Ga3VO7 [R3m], window: 50 300
functional: HSE06
frequency of the most intense IR-active phonon from 50 to 300 cm⁻¹ with the HSE06 hybrid functional: 247 cm-1
intensity of the strongest IR band between 50 and 300 cm⁻¹ (HSE06): 709 km/mol per formula unit
volume-normalised total infrared band strength in the range 50–300 cm⁻¹ at the HSE06 level: 6.20 km/mol per Å³
integrated intensity of the most intense infrared peak in the 50–300 cm⁻¹ range as a percentage of the full-spectrum total (HSE06): 7 %
highest Γ-point phonon frequency without LO–TO splitting (HSE06): 1043 cm-1